First-principles data

With r²SCAN, we obtain for In replacing Hf (In(Hf)) in cotunnite hafnia (Pnma) (1-in-8 replacement) a net spin moment of the cell of 0.968 μB and a largest spin moment on one atom of 0.107 μB.
With LDA, we obtain for a neutral missing S atom (v(S)) (next to 3 Mo and 1 Y) in Chevrel-phase Mo6YS8 (30-atom simulation cell) a density of states within about 0.4 eV of the Fermi level of 0.378 states/eV per atom.
With r2SCAN+rVV10, we obtain for a sheet of TaHf2Se6 (R-3) (N = 3 layers) a work function of 5.03 eV.
With optB88-vdW, we obtain for a neutral missing Pd atom (v(Pd)) in CuPdSc2 (Fm-3m) (32-atom simulation cell) a density of states within about 0.4 eV of the Fermi level of 0.837 states/eV per atom.
Calculations on a (100) film of AlGa3Ba (thickness ~11 Å, Sn replacing the outermost Al atoms) with HISS yield a computed band gap of 0.00 eV.
With r²SCAN, we obtain for Ge replacing Ga (Ge(Ga)) in a sheet of GaHgTeI (1-in-9 replacement) (remark: doubtful) a work function of 4.36 eV.
With HISS, we obtain for Co replacing Al (Co(Al)) (site 3 of 3) in Al2Ti (Cmmm) (1-in-24 replacement) a density of states within about 0.4 eV of the Fermi level of 0.344 states/eV per atom.
Calculations on In3Se4 (R-3m) with HSE06+D3(BJ) (remark: doubtful: it includes the strain energy of another functional's geometry) yield an energy of formation of -0.61 eV per atom.